DFT results

Q: What does HSE06 give for neutral antisite Ga on the Sr sublattice (GaSr) in SrAg₃Ga₂ (space group P1̄) (vs. pure elements, 24 atoms/cell) (remark: doubtful: it includes the strain energy of another functional's geometry)?
A: The energy of formation is 2.37 eV.